When LiCd$_{2}$GaS$_{4}$ in I$\bar{4}$ is calculated with r²SCAN, the electron effective mass m* is 0.23 m_0. We ran HSE06 on Ba4CaTe5 in R-3m (+1.5% biaxial strain in the (0001) plane) and found that its calculated E$_{gap}$ is 2.20 eV. When MgScSn$_{6}$ in P4/mmm is calculated with r²SCAN, the calculated E$_{gap}$ is 0.00 eV. When KTaO3 in Pm-3m is calculated with PBEsol, the Hill-averaged shear modulus G$_{H}$ is 128.9 GPa, the E$_{VRH}$ is 319.4 GPa, the single-crystal elastic constant C11 is 455.6 GPa, the single-crystal elastic constant C12 is 78.02 GPa and the single-crystal elastic constant C44 is 99.41 GPa. Experiment gives it a shear modulus of 124 GPa, a Young's modulus of 316 GPa, a C11 of 431 GPa (cubic, single crystal, 298 K), a C12 of 103 GPa (cubic, single crystal, 298 K) and a C44 of 109 GPa (cubic, single crystal, 298 K). We ran optB86b-vdW on C8H6N2O2S4 in P-1 (at 1 GPa) and found that its hole effective mass (harmonic mean over directions) is 0.740 m_0. We ran HSE06 on WOs3P6Sb2 in Cm and found that its calculated E$_{gap}$ is 0.00 eV. We ran PBEsol on FePd$_{8}$Cu$_{2}$ in C2/m (-2% biaxial strain parallel to (001)) and found that its atomic volume is 13.6 Å^3/atom. When Pt5PdS12 in C2/m (+1.6% uniaxial strain along [100]) is calculated with PET-MAD-S 1.6+D3(BJ) (machine-learned potential), the atomic volume is 18.9 Å^3/atom.